First-principles data

| compound | space group | system | theory | remark | result | experiment |
|---|---|---|---|---|---|---|
| CuK4RbSb2 | R-3m | - | PBEsol | - | B0 17 GPa | - |
| OsScGe | P-62m | - | LDA | - | density of states within about 0.4 eV of the Fermi energy 0.301 states/eV per atom | - |
| PdHf2Ge2(100) surface | P4/mbm | thickness t = 9.8 Å | r2SCAN | - | surface energy 1.88 J/m2 | - |
| NiIrCa | C2/m | neutral vacant calcium site, 36-atom supercell, elemental reference states | PET-MAD-S 1.6 (machine-learned potential) | - | formation enthalpy 2.80 eV | - |
| Bi4Si3O12 (bismuth orthosilicate) | I-43d | magnesium incorporated on the bismuth sublattice, 1 out of 8 | PBEsol | - | energy of substitution -0.68 eV | - |
| Ni3Pt4TiSi8 | Pm | cobalt incorporated on the platinum sublattice (site 2 of 4), 1 out of 8 | PET-OMat-S (machine-learned potential) | - | energy of substitution 0.48 eV | - |
| NiPdPtCo(100) surface | I-4m2 | thickness t = 5.6 Å | SOGGA | doubtful | spin polarization around the Fermi energy -73.52 % | - |
| In2TeS4 | I4/m | neutral vacant tellurium site, 28-atom supercell, elemental reference states | SCAN | doubtful: it includes the strain energy of another functional's geometry | formation enthalpy 2.29 eV | - |
| TiS2 (titanium disulfide) | I41/amd | tellurium incorporated on the titanium sublattice, 1 out of 8 | r2SCAN | - | theoretical gap between the highest occupied and lowest unoccupied levels 0.086 eV | - |
| SrSnF6 | R-3 | neutral Sn-on-Sr antisite, 32-atom cell | r2SCAN | - | average outward breathing displacement of the defect's nearest neighbours -0.022 Å; largest displacement of a host atom 0.039 Å | - |
| NbW3S7Se | Cm | - | LDA | - | density of states within about 0.4 eV of the Fermi energy 0.287 states/eV per atom | - |
| CaBSi(11-20) surface | P-6m2 | thickness t = 10.6 Å | PBEsol | - | vacuum work function 3.47 eV | - |
| Rb2P3 | Fmmm | neutral interstitial hydrogen atom, calculated in a cell of 30 atoms | r2SCAN | - | theoretical widest gap in the density of states around EF 0.322 eV; theoretical gap between the highest occupied and lowest unoccupied levels 0.322 eV | - |
| Ca3Sb2S4Te2 | C2/m | neutral interstitial hydrogen atom, 33-atom supercell, elemental reference states | PET-OMAD-S+D3(BJ) (machine-learned potential) | - | formation enthalpy 1.10 eV | - |
| InRh3Mg2 | P4/mmm | - | rev-vdW-DF2 | doubtful: it includes the strain energy of another functional's geometry | heat of formation -0.23 eV per atom | - |
| Hf2ZrSnS8 | Pm | - | rev-vdW-DF2 | - | volume per atom 22.5 Å^3/atom | - |
| Ni3Pt2Fe3Mn2 | P4mm | - | HSE06 | not the ground state; doubtful: it includes the strain energy of another functional's geometry | heat of formation -0.38 eV per atom | - |
| Ta2NbWRu2 | Cmmm | - | PET-OMAD-S (machine-learned potential) | without LO-TO splitting | maximum zone-center phonon frequency (no LO-TO splitting) 230 1/cm | - |
| Co3NiO8 | R-3m | - | r²SCAN-L | doubtful: it includes the strain energy of another functional's geometry | heat of formation -1.00 eV per atom | - |
| LaH2Cl | R-3m | nanosheet, number of layers: 1 | r²SCAN+D3(BJ) | - | cleaving energy 0.22 J/m2 | - |
| Ni4PdTi | F-43m | neutral vacant palladium site, 24-atom supercell, elemental reference states | HSE06 | doubtful: it includes the strain energy of another functional's geometry | formation enthalpy 2.73 eV | - |
| CsRb4CuSb2 | R-3m | - | PBEsol | - | heat of formation -0.34 eV per atom | - |
| LiNa3S4 | C222 | - | optB88-vdW | - | volume per atom 26.8 Å^3/atom | - |
| SnCu3Pt4 | I4/mmm | neutral vacant copper site (next to 4 Cu and 8 Pt), 32-atom supercell, elemental reference states | r2SCAN | - | formation enthalpy 1.31 eV | - |
| RhYSb(110) surface | F-43m | thickness t = 9.1 Å | N12 | - | surface energy 1.08 J/m2 | - |
| SnGa3Pd(010) surface | P21/m | thickness t = 5.8 Å | LDA | - | theoretical band-gap energy 0.00 eV | - |
| ZrGe | Pnma | Ta substituting for Zr, 1 in 16 | N12 | doubtful: the average over energy may be far from the value at the Fermi level itself, and can even change the other way | density of states within about 0.4 eV of the Fermi energy 0.341 states/eV per atom | - |
| Mo3WSe2Te6 | Cm | neutral antisite molybdenum on the tellurium sublattice (site 5 of 6), 24-atom supercell, elemental reference states | SevenNet-l3i5 (machine-learned potential) | doubtful: it includes the strain energy of another functional's geometry | formation enthalpy 2.61 eV | - |
| MnSe (manganese selenide) | Pmm2 | chromium incorporated on the manganese sublattice (7-fold site), 1 out of 12 | r²SCAN+rVV10 | - | theoretical widest gap in the density of states around EF 0.647 eV; theoretical gap between the highest occupied and lowest unoccupied levels 0.647 eV | undoped MnSe (NaCl type, Fm-3m): band gap = 2.5 eV |
| W2RuNi | - | (100) film, about 8 Å thick ({110} on the underlying tetragonal axes) | HISS | - | vacuum work function 4.61 eV | - |
| Ni3Pt2(101) surface | I4/mmm | thickness t = 5.3 Å | HSE06 | doubtful | vacuum work function 4.90 eV | - |
| Ba2SiSSe3 | P21/m | neutral vacant selenium site (site 2 of 2), calculated in a cell of 28 atoms | r2SCAN | - | average outward breathing displacement of the defect's nearest neighbours -0.395 Å; largest displacement of a host atom 0.472 Å | - |